Simulation summary

a collision-limit estimate on PBE0-D3(BJ) predicts that the gas-phase reaction SnCl3(OtBu) → SnCl3 + OtBu (remark: not checked against measurements) has a log10 of an upper bound on the high-pressure rate constant in s⁻¹ at 200 °C of -12.6, a log10 of an upper bound on the high-pressure rate constant in s⁻¹ at 300 °C of -6.9 and a log10 of an upper bound on the high-pressure rate constant in s⁻¹ at 400 °C of -3.0.